| compound | space group | functional | average volume per atom [Å^3/atom] |
|---|---|---|---|
| Fe3CoNi4 | #6 | PET-OMat-S (machine-learned potential) | 10.6 |
| ScZrCo2In | Cmmm | MACE-MPA-0 (machine-learned potential) | 17.1 |
| KYAl8 | #12 | DFT (LDA) | 20.2 |
| SnGeO4 | Cmmm | DFT-PBEsol | 10.8 |